With PBEsol, we obtain for Ba2BiTaO6 in R-3 (-1% biaxial strain in the (0001) plane) a mean electron effective mass of 0.47 m_e.

With PBE+D3, we obtain for CsCuSnN2 in P-4m2, no. 115 (remark: doubtful) a density of states within about 0.2 eV of the Fermi level of 0.235 states/eV per atom.

With PBE, we obtain for GaAlP2 in R3m (+1.5% uniaxial strain along [1-100]) a hole mass (harmonic mean over directions) of 0.269 m_e, an energy relative to the unstrained cell of 1.799 meV/atom and a uniaxial stress, positive in tension of 1.915 GPa.

With RPBE, we obtain for In2GaAlO6 in R3, no. 146 a hole mass (harmonic mean over directions) of 1.977 m_e.

With LAK, we obtain for a sheet of Bi5SbS9 (+1% biaxial strain in its plane) a calculated band gap of 1.34 eV.

With PBE, we obtain for AgCuBr2 in R3m (+2.25% uniaxial strain along [0001], other dimensions held) a mean electron effective mass of 0.14 m_e.

With PBEsol, we obtain for GeSi2N4 in Pm, no. 6 (-0.8% uniaxial deformation along [001]) a lattice constant a of 7.765 Å, a lattice constant b of 2.970 Å, a lattice constant c of 7.704 Å, a density of 3.970 g/cm³, a mean distance to the nearest neighbour of 1.753 Å and a shortest distance from Ge to its first shell of neighbours of 1.795 Å.

With LDA, we obtain for In2Ga2N3As in P3m1 (remark: doubtful: the k-mesh, or the interpolation on it, may be too coarse) a density of states within about 0.2 eV of the Fermi level of 0.193 states/eV per atom.